First-principles data

Pt<sub>3</sub>Os on top of SiO<sub>2</sub> by r2SCAN (remark: a learned potential made the glass) → effective metal work function 5.01 eV, vacuum work function of the electrode cleaved from the insulator 5.26 eV, ideal work of separation with unrelaxed surfaces 0.427 J m⁻²
Ir<sub>3</sub>Au on top of SiO<sub>2</sub> by r2SCAN (remark: a learned potential made the glass) → effective metal work function 4.86 eV, vacuum work function of the electrode cleaved from the insulator 5.01 eV, ideal work of separation with unrelaxed surfaces 0.267 J m⁻²
Mg<sub>3</sub>Pt on top of HfO<sub>2</sub> by r2SCAN (remark: a learned potential made the glass; this method failed a lab check: effective work function on HfO₂) → effective metal work function 3.31 eV
CaTa on top of Al<sub>2</sub>O<sub>3</sub> by r2SCAN (remark: a learned potential made the glass; this method failed a lab check: effective work function on HfO₂) → effective metal work function 3.25 eV
Ir on top of HfSiO<sub>4</sub> by r2SCAN (remark: a learned potential made the glass; this method failed a lab check: effective work function on HfO₂) → effective metal work function 5.17 eV
HfSi<sub>3</sub> on top of HfO<sub>2</sub> by r2SCAN (remark: a learned potential made the glass; this method failed a lab check: effective work function on HfO₂) → effective metal work function 3.87 eV
Mg<sub>3</sub>Al on top of HfSiO<sub>4</sub> by r2SCAN (remark: a learned potential made the glass; this method failed a lab check: effective work function on HfO₂) → effective metal work function 3.64 eV
LaRu on amorphous HfO2 by r2SCAN (remark: a learned potential made the glass; this method failed a lab check: effective work function on HfO₂) → effective metal work function 3.28 eV
Mg<sub>3</sub>Ba on top of HfO<sub>2</sub> by r2SCAN (remark: a learned potential made the glass; this method failed a lab check: effective work function on HfO₂) → effective metal work function 3.19 eV
Pt<sub>3</sub>Pd on top of Al<sub>2</sub>O<sub>3</sub> by r2SCAN (remark: a learned potential made the glass; this method failed a lab check: effective work function on HfO₂) → effective metal work function 5.25 eV
Sr<sub>3</sub>Pt on top of ZrO<sub>2</sub> by r2SCAN (remark: a learned potential made the glass; this method failed a lab check: effective work function on HfO₂) → effective metal work function 3.56 eV
AuPt on top of ZrO<sub>2</sub> by r2SCAN (remark: a learned potential made the glass; this method failed a lab check: effective work function on HfO₂) → effective metal work function 4.98 eV